First-principles data

BSE on r2SCAN run on Ba2BiNbO6 in R-3 finished: linear dichroism of the O K edge = 0.354 Mb, depth of the O K edge's first peak under the conduction band by the Bethe-Salpeter equation = 1.0 eV
BSE on r2SCAN run on BaGe2O5 in Cmce, no. 64 finished: linear dichroism of the O K edge = 2.74 Mb, depth of the O K edge's first peak under the conduction band by the Bethe-Salpeter equation = -0.3 eV